Computed values

DFT (r2SCAN) predicts that Ge2 La1 Ni1 Si1 (space group I4mm) has a cell volume per atom of 18.1 Å³/atom. DFT (r2SCAN) predicts that silicon ditelluride (space group Pna2_1) has a shear modulus G of 12 GPa and a modulus of elasticity of 29 GPa. r2SCAN+rVV10 predicts that In4 Mg2 S5 Se3 (space group Cm) has a cell volume per atom of 23.3 Å³/atom. an independent-particle absorption spectrum (r2SCAN+U+rVV10, shifted to HSE06's gap) gives DyCuO3 (space group Pnma) (gap: HSE06, wavelength: 589, thickness: 30) (remark: 4f levels left out) a theoretical absorption onset offset E_onset − E_g of 0.22 eV, a 589 nm refractive index of 3.48 and a double refraction for 589 nm light of 0.335. revTPSS gives Ce2 Co2 Nb1 (space group Immm) a net magnetic moment μ of 0.00 μB/atom. phonons at Γ and the response to a field (r2SCAN) predicts that In2 Li2 Ni1 Pd1 Ti2 (space group P-4m2) (temperature: 600, bands: hse06, carriers: holes, doping: 19) has an ε_static as supplied to AMSET of 35.0 and an effective polar-mode energy E_po of 29 meV. hybrid DFT (HSE06) predicts that Al5 Cs1 Mg6 Te14 (space group P1) has a theoretical electronic band gap of 3.01 eV. hybrid DFT (HSE06) gives K2Pd3Te4 (space group P4/nmm) a theoretical electronic band gap of 1.03 eV. Boltzmann equation in r2SCAN+U gives pyrochlore Lu2V2O7 (space group Fd-3m) (temperature: 300) an average frequency-normalised phonon broadening at 300 K at the r2SCAN+U level of 13.9 %. DFT (r2SCAN) predicts that Ga1 N1 O1 Zn1 (space group R3m) has a bulk modulus of 174 GPa. DFT (r2SCAN) gives copper vanadium telluride (space group I-4c2) an E_f of -0.25 eV per atom. hybrid DFT (HSE06) predicts that mercury telluride (space group F-43m) (temperature: 300) (remark: without scattering by electrons) has a lattice contribution to the thermal conductivity at 300 K, maximum over all directions (Boltzmann transport, HSE06) of 2.45 W m-1 K-1, an average isotopically pure lattice thermal conductivity at 300 K (BTE, HSE06) of 2.46 W m-1 K-1, a BTE-calculated a-axis lattice thermal conductivity κ_L at T = 300 K at the HSE06 level of 2.45 W m-1 K-1, a phononic thermal conductivity κ_ph parallel to the crystallographic b axis at 300 K from the BTE at the HSE06 level of 2.45 W m-1 K-1 and a component of the lattice thermal conductivity tensor along c at 300 K (DFT-HSE06, BTE) of 2.45 W m-1 K-1. As measured, it has a thermal conductivity of 2 W/(m K) (298 K, undoped) and a thermal conductivity of 2 W/(m K) (sphalerite, 300 K). r2SCAN+rVV10 gives Pt1 Sc1 Te1 (space group P4/nmm) a theoretical electronic band gap of 0.00 eV. r2SCAN+rVV10 predicts that Ge1 Te4 Zn2 (space group I-4) (temperature: 300) has a c-axis phonon thermal conductivity κ_ph at T = 300 K (Boltzmann transport equation, r²SCAN meta-GGA) of 3.76 W m-1 K-1. HSE06, on the structure from r2SCAN+U gives Bi1 Fe1 Na1 O6 Ta1 (space group R3) an ε_inf of 5.27. DFT-PBEsol predicts that C2 Mo1 Ti1 (space group I4_1/amd) has a cell volume per atom of 9.9 Å³/atom. r2SCAN+rVV10 predicts that nitric acid monohydrate (space group R-3) has a shear modulus G of 6 GPa and a modulus of elasticity of 15 GPa. DFT (r2SCAN) predicts that Mg1 Ru1 (space group P4/mmm) has a density of 6.63 g cm⁻³, an energy relative to competing phases of 279 meV/atom, a cohesive energy of 3.84 eV per atom and a DOS(E_F) of 0.62 per eV per atom. DFT (r2SCAN) gives Fe1 Hg3 O6 (space group P-1) a net magnetic moment μ of 0.00 μB/atom. DFT (r2SCAN) predicts that the (01-12) face of Ga6 N5 O1 (space group R3m) has a specific surface energy of 1.73 J/m^2. DFT (r2SCAN) predicts that B12 Mo1 O3 Sc8 (space group P-3m1) has a cell volume per atom of 10.1 Å³/atom. DFT (r2SCAN) gives LiGaTiGeO6 (space group P1) an energy relative to competing phases of 73 meV/atom. DFT (r2SCAN) predicts that O6 Pb1 Sr2 Zr1 (space group P2_1/c) has a density of 6.63 g cm⁻³, an energy relative to competing phases of 1 meV/atom and a cohesive energy of 5.66 eV per atom. DFT (r2SCAN) predicts that CsNbO2F2 (space group I4/mcm) has a net magnetic moment μ of 0.00 μB/atom.